First-principles data

Formula, Case, Method, Remark, Result
"Si0.5Ge0.5(100)-(2×1), with one H on each dimer atom", "etch step (*Ge)(*Si)(*SiH)GeH + H2O(g) → (*Ge)(*Si)GeH(OH) + *SiH2 (H2O breaking the Ge-Si dimer bond), at the Ge that starts bonded to H at 1.54, Si at 2.40, Si at 2.46 and Ge at 2.44 Å, whose 2.46 Å bond breaks, 1.22 nm² cell", RPBE//r²SCAN+rVV10, r2SCAN+rVV10 missed its lab check on barriers; one random arrangement of the alloy, activation barrier (from the adsorbed state) 1.38 eV; transition-state energy (relative to the separated reactants) 1.52 eV; reverse barrier 1.19 eV; overall barrier (largest rise from any state to a later one) 1.52 eV
elementary step BH3* → BH2* + H* on Cl-covered Rh(211) with 5.6 preadsorbed Cl atoms per nm², lateral cell area: 1.07 nm², RPBE//rev-vdW-DF2, the top lies below the separated reactants or products, "activation barrier from the adsorbed reactant -0.11 eV; reverse activation barrier from the separately adsorbed products 0.39 eV; energy of the transition state less that on the clean surface, both relative to the gas 0.99 eV"